Calculated properties

SrAu₂O₂ (space group I4₁/amd) by PBE → theoretical density 9.35 g cm⁻³, decomposition energy (negative if stable) 144 meV atom⁻¹, cohesive energy Ec 3.89 eV atom⁻¹
Mg₂OsH₆ (space group Fm3̄m) by derived from r²SCAN and from the RPA on formation and cohesion (on PBE's orbitals) → shift in formation energy E_f due to the RPA correction 0.07 eV atom⁻¹